Computed values

## Li2PbO3 [C2/c]
r2SCAN results
crystallographic density Dx: 6.98 g/cm³
formation energy with respect to competing phases: -36 meV atom⁻¹
cohesive energy: 4.00 eV/atom

## K2TeI2Cl4 [I4/m, No. 87]
r2SCAN results
crystallographic density Dx: 3.17 g/cm³
formation energy with respect to competing phases: 17 meV atom⁻¹
cohesive energy: 2.54 eV/atom

## Pb3Sb2Te6 [C2/m, No. 12]
r²SCAN+rVV10 results
crystallographic density Dx: 7.04 g/cm³
formation energy with respect to competing phases: 25 meV atom⁻¹
cohesive energy: 3.02 eV/atom

## PbSn(BF4)F3 [P1, No. 1]
r2SCAN results
crystallographic density Dx: 4.94 g/cm³
formation energy with respect to competing phases: -11 meV atom⁻¹
cohesive energy: 4.61 eV/atom

## Y2Os3Be [R-3m]
r2SCAN results
crystallographic density Dx: 12.31 g/cm³
formation energy with respect to competing phases: 44 meV atom⁻¹
cohesive energy: 6.33 eV/atom
total DOS at the Fermi energy: 0.67 per eV per atom

## Ca3Al2Ge2 [Immm, No. 71]
r2SCAN results
crystallographic density Dx: 3.05 g/cm³
formation energy with respect to competing phases: -12 meV atom⁻¹
cohesive energy: 3.64 eV/atom
total DOS at the Fermi energy: 0.25 per eV per atom

## AlOBr (aluminium oxybromide) [P21/c, No. 14]
r²SCAN+rVV10 results
crystallographic density Dx: 3.25 g/cm³
formation energy with respect to competing phases: 45 meV atom⁻¹
cohesive energy: 5.07 eV/atom

## Zr3CdAl [Cmmm, No. 65]
r2SCAN results
crystallographic density Dx: 6.55 g/cm³
formation energy with respect to competing phases: 29 meV atom⁻¹
cohesive energy: 4.63 eV/atom
total DOS at the Fermi energy: 0.71 per eV per atom

## BaSrPt [F-43m, No. 216]
r2SCAN results
crystallographic density Dx: 6.51 g/cm³
formation energy with respect to competing phases: 43 meV atom⁻¹
cohesive energy: 3.85 eV/atom
total DOS at the Fermi energy: 0.31 per eV per atom

## Nb5Pd4P4 [I4/m]
r²SCAN+rVV10 results
crystallographic density Dx: 8.70 g/cm³
formation energy with respect to competing phases: 13 meV atom⁻¹
cohesive energy: 5.90 eV/atom
total DOS at the Fermi energy: 0.41 per eV per atom

## trigonal Na4Ti5O12
r2SCAN results
crystallographic density Dx: 3.73 g/cm³
formation energy with respect to competing phases: -14 meV atom⁻¹
cohesive energy: 5.93 eV/atom

## Ba3SnSe3S [R3m]
r2SCAN results
crystallographic density Dx: 4.78 g/cm³
formation energy with respect to competing phases: 10 meV atom⁻¹
cohesive energy: 4.41 eV/atom

## Si2As2O7 [P321, No. 150]
r²SCAN+rVV10 results
crystallographic density Dx: 3.02 g/cm³
cohesive energy: 5.42 eV/atom

## LiZrTe2 [P-3m1, No. 164]
r2SCAN results
crystallographic density Dx: 5.83 g/cm³
cohesive energy: 4.07 eV/atom
total DOS at the Fermi energy: 0.50 per eV per atom

## CsKSnClF3 [C2/m]
r²SCAN+rVV10 results
crystallographic density Dx: 3.43 g/cm³
formation energy with respect to competing phases: 68 meV atom⁻¹
cohesive energy: 3.87 eV/atom

## LaScS3 [Pnma, No. 62]
r2SCAN results
crystallographic density Dx: 4.07 g/cm³
formation energy with respect to competing phases: -25 meV atom⁻¹
cohesive energy: 5.76 eV/atom